Simulation summary

Within DFT-r2SCAN, ordered AgGe2Sb2.5As0.5 (space group Cm) is found to have a volume of 28.9 Å³ per atom.
manganese distannide (space group P4/mmm) was studied in PBEsol+DMFT (remark: not the ground state), where its largest lasting moment of a d shell in the paramagnet equals 3.264 μB and its largest instantaneous moment of a d shell equals 3.453 μB.
herzenbergite (stannous sulfide) (+1.5% (001) biaxial strain) was studied in DFT-PBEsol, where its lowest optical phonon at the zone centre (negative if imaginary) equals 34.41 cm⁻¹.
Within HISS, Co4CuAgAl2 (space group Cmmm) (+3% (001) biaxial strain) (remark: doubtful: the run may have ended in a false, metastable or unconverged electronic or spin state) is found to have a volume of 13.6 Å³ per atom.
ordered In0.75Al0.25Sb0.5As0.5 (space group C2) (at a pressure of 1.5 GPa) was studied in DFT-HSE06, where its lattice constant a equals 13.71 Å, its lattice constant b equals 6.177 Å, its lattice constant c equals 6.169 Å, its density equals 5.424 g/cm³, its mean distance to the nearest neighbour equals 2.573 Å and its shortest distance from As to its first shell of neighbours equals 2.461 Å.
Sc2InY2N5 (space group I4mm) was studied in DFT-r2SCAN, where its hole mass (harmonic mean over directions) equals 0.410 m_e.
ordered In0.5Al2.5N2As (space group R3) was studied in DFT-HSE06, where its calculated band gap equals 1.43 eV.
Within rev-vdW-DF2, Ti3S4Se2 (space group P3m1) is found to have a density of states within about 0.2 eV of the Fermi level of 0.234 states/eV per atom.